1. 4H-SiC (P63mc), Ge on Si's site next to Ti on Si's site, on the hexagonal site of Si and the quasi-cubic site of Si, net spin 0 μB at charge 0 and 1 μB at charge -1: HISS (remark: the pair isn't bound at some charges) generalised configuration coordinate offset ΔQ between the 0 and -1 charge states 0.79 amu^½ Å, maximum displacement of any atom between the q = 0 and q = -1 geometries 0.08 Å
2. alpha-Al2O3 (R-3c), C on O's site next to interstitial H, net spin 1 μB at charge 0 and 0 μB at charge -1: HSE06 generalised configuration coordinate offset ΔQ between the 0 and -1 charge states 1.58 amu^½ Å, maximum displacement of any atom between the q = 0 and q = -1 geometries 0.56 Å
3. wurtzite GaN (P63mc), Al on Ga's site next to a vacancy of N, net spin 0 μB at charge +3 and 1 μB at charge +2: r2SCAN (remark: one charge is never the lowest (negative U); the pair isn't bound at some charges) generalised configuration coordinate offset ΔQ between the +3 and +2 charge states 3.92 amu^½ Å, maximum displacement of any atom between the q = +3 and q = +2 geometries 0.33 Å
4. zinc-blende gallium arsenide (F-43m, No. 216), complex of arsenic on the gallium site and a gallium vacancy defect, total magnetic moment 0 μB for q = -1 and 1 μB for q = -2: HSE06 generalised configuration coordinate offset ΔQ between the -1 and -2 charge states 2.13 amu^½ Å, maximum displacement of any atom between the q = -1 and q = -2 geometries 0.10 Å